Calculated properties

crystal  case  method  remark  result
cyclo[C(CH2CH3)CH2CHCHCHCH] adsorbed on Ru(10-15)  -  optB88-vdW//rev-vdW-DF2  the same calculation in rev-vdW-DF2 missed its lab check  formation energy (reference species: CH₄(g), H₂(g)) 4.74 eV
gallium nitride  Fe-on-Ga substitution, charge 0, spin 5/2, about C3v symmetry, nucleus: Ga with 4 N at 1.94 to 1.95 Å, 3.18 Å from the atom with the most spin, mean of 3 alike  PBEsol on HSE06 geometries  the isotropic part lacks core polarization  isotropic hf interaction constant a of ⁶⁹Ga 9.94 MHz; b(⁶⁹Ga) (axial hf term, A∥ = a + 2b) 1.23 MHz